DFT results

When the short-circuited Pt/BaTiO3/Pt heterostructure (tetragonal P4mm film, all layers (001)-oriented) (17 cation planes thick, ending in BaO, at -3% biaxial strain, fcc Pt strained to fit the film, single domain) is calculated with PBEsol with a finer k-mesh on r2SCAN+rVV10 geometries (remark: the same calculation in HSE06 missed its lab check; an interface reacted), the electron injection barrier at the electrode from which the polarization points away is 0.35 eV, the n-type Schottky barrier with polarisation pointing towards the interface is 0.68 eV, the Φ_p (P pointing away from the interface) is 1.54 eV and the hole Schottky barrier height with polarization pointing toward the interface is 1.21 eV.
When the V/o-Hf0.5Zr0.5O2/V stack in short circuit ((001)-oriented Pca2_1 film, (110)-oriented metal) (8 cation planes thick, ordered alloy, bcc V strained to fit the film, abrupt single-domain model, polarization counted from cubic fluorite) is calculated with HSE06 band edges on the r2SCAN+rVV10 line-up (remark: this method missed its lab check), the electron injection barrier at the electrode from which the polarization points away is 1.51 eV, the n-type Schottky barrier with polarisation pointing towards the interface is 0.98 eV, the Φ_p (P pointing away from the interface) is 4.26 eV and the hole Schottky barrier height with polarization pointing toward the interface is 4.78 eV.
We ran TASK on r2SCAN+rVV10 geometries on the TiN/o-Hf0.5Zr0.5O2/TiN stack in short circuit ((001)-oriented Pca2_1 film, Ti-terminated (111) electrodes) (8 cation planes thick, ordered alloy, rock-salt TiN strained to fit the film, abrupt single-domain model, polarization counted from cubic fluorite, with 1/6 O added for each outermost cation at its top interface, polarized away from the top interface) (remark: the same calculation in HSE06 missed its lab check; the film became distorted at an interface) and found that its electron injection barrier at the electrode from which the polarization points away is 1.00 eV, its n-type Schottky barrier with polarisation pointing towards the interface is 0.64 eV, its Φ_p (P pointing away from the interface) is 4.31 eV and its hole Schottky barrier height with polarization pointing toward the interface is 4.67 eV.
We ran PBEsol with a finer k-mesh on r2SCAN+rVV10 geometries on the short-circuited Pt/PbTiO3/Pt heterostructure (tetragonal P4mm film, all layers (001)-oriented) (17 cation planes thick, ending in PbO, fcc Pt strained to fit the film, abrupt single-domain model, with La in place of all the outermost cations at its top interface, polarized away from the top interface) (remark: the same calculation in HSE06 missed its lab check; a band edge is near the Fermi level in r2SCAN+rVV10, so carriers may spill into the film) and found that its electron injection barrier at the electrode from which the polarization points away is 1.51 eV, its n-type Schottky barrier with polarisation pointing towards the interface is 0.78 eV, its Φ_p (P pointing away from the interface) is 0.16 eV and its hole Schottky barrier height with polarization pointing toward the interface is 0.90 eV.
We ran RPBE on r2SCAN+rVV10 geometries on the Ru/o-ZrO2/Ru stack in short circuit ((001)-oriented Pca2_1 film, (0001)-oriented metal) (8 cation planes thick, hcp Ru strained to fit the film, abrupt single-domain model, polarization counted from cubic fluorite) (remark: the same calculation in HSE06 missed its lab check; the electrode is strained by up to 5.5%) and found that its electron injection barrier at the electrode from which the polarization points away is 1.76 eV, its n-type Schottky barrier with polarisation pointing towards the interface is 1.94 eV, its Φ_p (P pointing away from the interface) is 2.19 eV and its hole Schottky barrier height with polarization pointing toward the interface is 2.01 eV.
When the short-circuited Al/PbZr0.5Ti0.5O3/Al heterostructure (tetragonal P4mm film, all layers (001)-oriented) (17 cation planes thick, ending in PbO, ordered alloy, fcc Al strained to fit the film, abrupt single-domain model) is calculated with TASK on r2SCAN+rVV10 geometries (remark: the same calculation in HSE06 missed its lab check; an electrode reconstructed), the electron injection barrier at the electrode from which the polarization points away is 1.41 eV, the n-type Schottky barrier with polarisation pointing towards the interface is 0.54 eV, the Φ_p (P pointing away from the interface) is 2.01 eV and the hole Schottky barrier height with polarization pointing toward the interface is 2.88 eV.
We ran LDA on r2SCAN+rVV10 geometries on the W(111)/wz-AlN(0001)/W(111) heterostructure under short-circuit conditions (8 cation planes thick, bcc W strained to fit the film, abrupt single-domain model) (remark: the same calculation in HSE06 missed its lab check) and found that its electron injection barrier at the electrode from which the polarization points away is 2.38 eV, its n-type Schottky barrier with polarisation pointing towards the interface is 2.17 eV, its Φ_p (P pointing away from the interface) is 1.94 eV and its hole Schottky barrier height with polarization pointing toward the interface is 2.14 eV.
When the Nb/o-Hf0.5Zr0.5O2/Nb stack in short circuit ((001)-oriented Pca2_1 film, (110)-oriented metal) (8 cation planes thick, ordered alloy, bcc Nb strained to fit the film, abrupt single-domain model, polarization counted from cubic fluorite) is calculated with PBEsol with a finer k-mesh on r2SCAN+rVV10 geometries (remark: the same calculation in HSE06 missed its lab check), the electron injection barrier at the electrode from which the polarization points away is 0.94 eV, the n-type Schottky barrier with polarisation pointing towards the interface is 0.74 eV, the Φ_p (P pointing away from the interface) is 3.12 eV and the hole Schottky barrier height with polarization pointing toward the interface is 3.32 eV.
We ran LDA on r2SCAN+rVV10 geometries on the WN/o-HfO2/WN stack in short circuit ((001)-oriented Pca2_1 film, N-terminated (0001) electrodes) (8 cation planes thick, NiAs-type WN strained to fit the film, abrupt single-domain model, polarization counted from cubic fluorite) (remark: the same calculation in HSE06 missed its lab check; the electrode is strained by up to 6.7%; an electrode reconstructed) and found that its electron injection barrier at the electrode from which the polarization points away is 1.63 eV, its n-type Schottky barrier with polarisation pointing towards the interface is 3.96 eV, its Φ_p (P pointing away from the interface) is 2.79 eV and its hole Schottky barrier height with polarization pointing toward the interface is 0.47 eV.
When a wurtzite AlN(0001) slab between two CoAl(110) contacts held at equal potential (8 cation planes thick, CsCl-type CoAl strained to fit the film, abrupt single-domain model) is calculated with r2SCAN+rVV10 (remark: the same calculation in HSE06 missed its lab check), the electron injection barrier at the electrode from which the polarization points away is 2.52 eV, the n-type Schottky barrier with polarisation pointing towards the interface is 3.07 eV, the Φ_p (P pointing away from the interface) is 2.42 eV and the hole Schottky barrier height with polarization pointing toward the interface is 1.87 eV.
We ran spin-polarized r2SCAN+rVV10 on geometries relaxed without spin on a shorted capacitor of wurtzite AlN (0001) between O-ended IrO2(100) electrodes (8 cation planes thick, rutile IrO2 strained to fit the film, single domain) (remark: the same calculation in HSE06 missed its lab check; an electrode reconstructed; an interface reacted) and found that its electron injection barrier at the electrode from which the polarization points away is 3.60 eV, its n-type Schottky barrier with polarisation pointing towards the interface is 3.29 eV, its Φ_p (P pointing away from the interface) is 1.32 eV and its hole Schottky barrier height with polarization pointing toward the interface is 1.63 eV.
When a Pca2_1 Hf0.5Zr0.5O2(111) ferroelectric capacitor with Ni(111) electrodes under short-circuit boundary conditions (6 cation planes thick, ordered alloy, fcc Ni strained to fit the film, abrupt single-domain model, polarization counted from cubic fluorite) is calculated with HSE06 band edges on the r2SCAN+rVV10 line-up (remark: this method missed its lab check), the electron injection barrier at the electrode from which the polarization points away is 1.98 eV, the n-type Schottky barrier with polarisation pointing towards the interface is 2.08 eV, the Φ_p (P pointing away from the interface) is 3.77 eV and the hole Schottky barrier height with polarization pointing toward the interface is 3.67 eV.